CsPbBiBr6 (P312, No. 149) by PET-MAD-S 1.6 (machine-learned potential) → bulk modulus 10 GPa
MgZrIrAl (F-43m, No. 216) by HSE06 → calculated bandgap 1.44 eV
HfSnGe2O8 (I-4) by PBEsol → average volume per atom 10.3 Å³/atom
NbV4W (F-43m, No. 216) by MACE-MPA-0 (machine-learned potential) → lowest Γ-point phonon frequency excluding acoustic modes (imaginary reported as negative) 134.6 cm^-1
BeZnSe2 (P3m1, No. 156), uniaxial ε_[0001] = -4.5%, ε⊥ = 0 by WC → energy relative to the unstrained structure 21.64 meV atom⁻¹, uniaxial stress (tension positive) -7.727 GPa
CoIn2SnBi (P3m1, No. 156) by HSE06 → average volume per atom 24.4 Å³/atom
Au3InSb2 (I4/mmm) by PBEsol → N(E) within ~0.2 eV of EF 0.424 states/eV per atom
LuSc3C2Cl4 (Pm, No. 6) by HSE06+D3(BJ) → bulk modulus 54 GPa
NbRu2Pt (P4/mmm, No. 123) by PET-MAD-S 1.6 (machine-learned potential) → c44 190.2 GPa, Voigt-Reuss-Hill Poisson ratio ν_VRH 0.255, speed of sound (longitudinal, polycrystalline) 5.691 km s⁻¹, aggregate shear-wave velocity VS 3.265 km s⁻¹, elastic Debye temperature θD 440.2 K
Au3InSnBi (R3), +1.8% shear strain between [11-20] and [1-100] by PET-OMAD-S (machine-learned potential) → energy relative to the unstrained structure 0.221 meV atom⁻¹, shear stress τ 0.162 GPa
Ti2ZnGe3 (Amm2, No. 38), (100) in-plane biaxial strain of -2% by HSE06 → average volume per atom 15.2 Å³/atom
Sr2TlTaO6 (Fm-3m, No. 225) by AM05 (remark: doubtful) → hole effective mass (harmonic mean over directions) 0.593 m_e